PBEsol on HSE06 geometries gives La on Hf's site next to interstitial H in HfSiO4 [I41/amd] (charge -1, spin 1/2, about C1 symmetry, nucleus: La with 8 O at 2.31 to 2.50 Å and 1 H at 2.62 Å, part of the defect, 2.62 Å from the atom with the most spin) (remark: this charge is never the stable one; the isotropic part lacks core polarization) a ¹³⁹La Fermi contact hyperfine coupling of -15.5 MHz and a b(¹³⁹La) (A∥ = a$_{iso}$ + 2b) of -0.46 MHz.
rev-vdW-DF2//r2SCAN+rVV10 predicts that the etch step NF3(g) → 2 F (each on 1 Hf) + NF (on 1 O), with the surface's Hf-O parted (NF3 breaking its N-F bond) on amorphous HfO$_{2}$ with an unpassivated surface (1.19 nm² surface cell) (remark: not checked against measurements; one patch of a glass that a learned potential made) has an adsorption energy of the reactant in the initial state, negative when bound of -0.41 eV and a reaction energy with the separated reactants as the zero of energy of -4.69 eV.
DD-PBE0 on HSE06 geometries predicts that a cobalt-for-boron substitution (CoB) in c-boron nitride (charge 0, spin 1, about Cs symmetry, nucleus: B with 4 N at 1.53 to 1.58 Å, 2.6 Å from the atom with the most spin, mean of 2 alike) (remark: the sign means little, as η is near 1) has a C$_{Q}$(¹¹B) of 0.22 MHz.
binary-encounter-Bethe (BEB) theory on G0W0 levels//ωB97X-D3(BJ) predicts that gaseous InBr3 (name: indium tribromide) (remark: not checked against measurements) has a total cross section for ionization by electron impact at 12 eV of 0.633 Å², a total cross section for ionization by electron impact at 15 eV of 3.51 Å², a total cross section for ionization by electron impact at 20 eV of 7.69 Å², a total cross section for ionization by electron impact at 30 eV of 12.5 Å², a total cross section for ionization by electron impact at 50 eV of 15.9 Å² and a total cross section for ionization by electron impact at 70 eV of 16.2 Å².
DFT (r2SCAN) predicts that Cl diffusion along the Σ7 (111) twist grain boundary in fcc Cu (remark: this method missed its lab check) has a Q along [3$\bar{2}$$\bar{1}$] (formation + migration) of 1.37 eV, a Q along [14$\bar{5}$] (formation + migration) of 1.37 eV, a change in diffusion activation energy from bulk to boundary (direction of lowest activation energy) of -0.07 eV and a Q$_{gb}$,min − Q$_{bulk}$ + E$_{seg}$ of -0.67 eV.
rev-vdW-DF2//r2SCAN+rVV10 gives the etch step ClF3(g) → Cl (on 2 O) + 3 F (each on 1 Ti) (ClF3 breaking its Cl-F bond) on clean tetragonal SrTiO$_{3}$(001) with TiO$_{2}$ as the outermost layer (1.21 nm² surface cell) (remark: not checked against measurements; a lower path may exist) an E$_{a}$ from the adsorbed state of 0.17 eV, an apparent activation barrier relative to the separated reactants of -2.01 eV and a reverse barrier of 2.92 eV.
PBEsol on HSE06 geometries gives a sulfur-for-carbon substitution next to a titanium-for-silicon substitution (SC–TiSi) in 4H-silicon carbide (4H polytype, charge 0, spin 1, on the quasi-cubic site of C and the quasi-cubic site of Si, about C3v symmetry, nucleus: Ti with 4 C at 2.05 to 2.50 Å and 1 S at 2.31 Å, part of the defect and with the most spin) (remark: transition-metal guests' couplings missed their lab check; the orbital term is left out, and may be large) a ⁴⁷Ti anisotropic hyperfine coupling b (A∥ = a + 2b) of -3.64 MHz.
HSE06//r2SCAN+rVV10 predicts that the reaction HCl(g) → HCl(surface, split or whole) on β-Si3N4(0001) with 6.0 OH and 6.0 NH per nm², after adsorbing 0.7 HCl per nm² (1.50 nm² cell) (remark: not checked against measurements; the starting surface has a lower form) has an integral reaction energy at this coverage, averaged from zero coverage of -0.29 eV.